InGaTe (11-20) surface [P3m1], slab thickness = 8.3 Å
functional: r2SCAN
average nearest-neighbour interatomic distance: 2.827 Å
vertical distance between the film's topmost and bottommost nuclei: 6.512 Å
shortest interatomic contact: 2.790 Å